{"formula": "Hf4Ru3Zn", "sg": "P4/mmm, #123", "case": "at 2 GPa", "xc": "DFT (LDA)", "average DOS within approximately ±0.2 eV of the Fermi level [states/eV per atom]": 0.283}
{"formula": "RbEuSe2", "sg": "R-3m, #166", "xc": "DFT (r2SCAN)", "average DOS within approximately ±0.2 eV of the Fermi level [states/eV per atom]": 0.624, "mean Fermi velocity ⟨vF⟩ [10⁵ m/s]": 1.602, "spin polarization near the Fermi level [%]": 98.20, "maximum spin magnetic moment on a single atom [μB]": 6.185}
{"formula": "Au9Li", "sg": "Pmmm, #47", "xc": "DFT (PBEsol)", "average DOS within approximately ±0.2 eV of the Fermi level [states/eV per atom]": 0.281}
{"formula": "Pd2Ni3GeSi3", "sg": "Amm2, #38", "case": "+3.6% shear strain between [010] and [100]", "xc": "hybrid DFT (HSE06)", "average DOS within approximately ±0.2 eV of the Fermi level [states/eV per atom]": 0.225}